Simulation summary

| crystal | symmetry | system | method | remark | result |
|---|---|---|---|---|---|
| triclinic ZrSnGeSiO8 | P1 | - | r²SCAN | doubtful | hole effective mass (harmonic mean over directions) 4.285 m_e |
| monoclinic HfTiSnS6 | Cm | two-dimensional crystal, 2-layer-thick film | LDA | - | hole effective mass (harmonic mean over directions) 0.343 m_e |
| monoclinic InSb3Se2Te4 | Pm | - | HLE17 | doubtful | hole effective mass (harmonic mean over directions) 0.389 m_e |
| monoclinic Cs2RbI3Br6 | C2/m | - | PBEsol | doubtful | hole effective mass (harmonic mean over directions) 1.245 m_e |
| tetragonal Cu2HgSiS4 | I-42m | - | r²SCAN | - | hole effective mass (harmonic mean over directions) 0.464 m_e; modulus of rigidity (Hill average) 30.75 GPa; isotropic Young's modulus in the Voigt–Reuss–Hill (VRH) scheme 81.89 GPa; C11 109.6 GPa; C12 70.47 GPa; C13 67.07 GPa |
| Ba5Ta2Nb2O15 | P3m1 | - | r²SCAN | - | hole effective mass (harmonic mean over directions) 1.521 m_e; enthalpy of mixing ΔH_mix from the P-3m1 end members Ba5Ta4O15 and Ba5Nb4O15 0.125 meV atom⁻¹ |
| monoclinic HfSn2S4Se2 | C2/m | two-dimensional crystal, 3-layer-thick film | r2SCAN+rVV10 | - | hole effective mass (harmonic mean over directions) 0.256 m_e |
| triclinic Ba2CaB2Se3S3 | P1 | - | PBEsol | doubtful | hole effective mass (harmonic mean over directions) 0.662 m_e |
| BeAg2SnS4 | I-42m | - | PBEsol | doubtful: the gap is so narrow that the bands may be inverted | hole effective mass (harmonic mean over directions) 0.186 m_e |
| monoclinic Mg3Cd2BeS3Te3 | Cm | - | r²SCAN | - | hole effective mass (harmonic mean over directions) 0.696 m_e; median energy of optical transitions 5.875 eV; enthalpy of mixing ΔH_mix from the Cm end members Cd5BeS3Te3 and Mg5BeS3Te3 27.72 meV atom⁻¹ |
| Mg8Zn2S8TeSe | Cm | - | HLE17 | - | hole effective mass (harmonic mean over directions) 0.480 m_e |
| KAg3ZrSe4 | P-43m | - | LDA | - | hole effective mass (harmonic mean over directions) 0.641 m_e |
| orthorhombic Cu2Al4AsPSe4 | C222 | - | r²SCAN | - | hole effective mass (harmonic mean over directions) 0.502 m_e; modulus of rigidity (Hill average) 35.75 GPa; isotropic Young's modulus in the Voigt–Reuss–Hill (VRH) scheme 92.75 GPa; enthalpy of mixing ΔH_mix from the I-4m2 end members CuAl2AsSe2 and CuAl2PSe2 0.441 meV atom⁻¹; Hill-averaged Poisson ratio 0.297; longitudinal wave velocity of the polycrystalline aggregate 5.426 km s⁻¹ |
| orthorhombic Ba2MgAsSb | Cmc21 | - | SG4 | - | hole effective mass (harmonic mean over directions) 0.296 m_e |
| orthorhombic CdZn4S2Se3 | Imm2 | - | PBEsol | - | hole effective mass (harmonic mean over directions) 0.274 m_e; modulus of rigidity (Hill average) 26.83 GPa; isotropic Young's modulus in the Voigt–Reuss–Hill (VRH) scheme 71.00 GPa; Hill-averaged Poisson ratio 0.323; longitudinal wave velocity of the polycrystalline aggregate 4.498 km s⁻¹ |
| rhombohedral KIrSe2 | R-3m | - | PBEsol | - | hole effective mass (harmonic mean over directions) 0.796 m_e; modulus of rigidity (Hill average) 34.15 GPa; isotropic Young's modulus in the Voigt–Reuss–Hill (VRH) scheme 86.40 GPa; C11 150.7 GPa; C12 44.77 GPa |
| monoclinic GaNbO4 | C2/m | - | PBEsol | doubtful | hole effective mass (harmonic mean over directions) 2.386 m_e |
| monoclinic K3RbNa2Ir2Br12 | Cm | - | PBEsol | doubtful | hole effective mass (harmonic mean over directions) 2.444 m_e |
| monoclinic SiGeC3 | Cm | - | GLLB-SC | - | hole effective mass (harmonic mean over directions) 0.422 m_e |
| monoclinic InGa3Se3S | Pm | two-dimensional crystal, 1L | LDA | doubtful | hole effective mass (harmonic mean over directions) 5.330 m_e |
| tetragonal Cs2K2Mg4SbAs3 | I4mm | - | PBEsol | - | hole effective mass (harmonic mean over directions) 0.559 m_e; modulus of rigidity (Hill average) 13.90 GPa; isotropic Young's modulus in the Voigt–Reuss–Hill (VRH) scheme 34.33 GPa; Γ-point frequency of the computational cell's topmost phonon branch 305.2 1/cm; enthalpy of mixing ΔH_mix from the P4mm end members CsKMg2Sb2 and CsKMg2As2 11.60 meV atom⁻¹; Hill-averaged Poisson ratio 0.235 |
| orthorhombic ScTaN2O | Ima2 | - | r²SCAN | - | hole effective mass (harmonic mean over directions) 0.419 m_e |
| BaSbSe2F | P21/c | - | r2SCAN+rVV10 | doubtful: differences from other cells or methods may come from unequal k-meshes, smearings or other settings | hole effective mass (harmonic mean over directions) 2.049 m_e |
| trigonal In6AsP5 | P31m | - | PBEsol | - | hole effective mass (harmonic mean over directions) 0.114 m_e; modulus of rigidity (Hill average) 30.84 GPa; isotropic Young's modulus in the Voigt–Reuss–Hill (VRH) scheme 79.80 GPa; Γ-point frequency of the computational cell's topmost phonon branch 329.3 1/cm; enthalpy of mixing ΔH_mix from the P63mc end members InP and InAs 1.847 meV atom⁻¹; Hill-averaged Poisson ratio 0.294 |
| Sn3Cl8 | P21/c | - | HSE06 | - | hole effective mass (harmonic mean over directions) 1.158 m_e |
| monoclinic SnGeS3 | P21/c | two-dimensional crystal, 2-layer-thick film | LDA | - | hole effective mass (harmonic mean over directions) 0.754 m_e |
| monoclinic RhTeCl | C2/m | - | rVV10 | - | hole effective mass (harmonic mean over directions) 0.979 m_e |
| triclinic ScSe2 | P-1 | two-dimensional crystal, 3-layer-thick film | LDA | - | hole effective mass (harmonic mean over directions) 1.284 m_e |
| monoclinic InAl3P2SbAs | Cm | - | TASK | - | hole effective mass (harmonic mean over directions) 0.287 m_e |
| trigonal ZrTi2Pt3Si3 | P3m1 | - | r²SCAN | - | hole effective mass (harmonic mean over directions) 0.625 m_e |
| monoclinic Ga2Al2B2AsP5 | C2 | - | r²SCAN | - | hole effective mass (harmonic mean over directions) 0.276 m_e; enthalpy of mixing ΔH_mix from the Imm2 end members GaAlBP3 and GaAlBAs3 11.04 meV atom⁻¹ |
| orthorhombic BaCrO4 | Cmcm | - | r²SCAN | doubtful | hole effective mass (harmonic mean over directions) 5.796 m_e |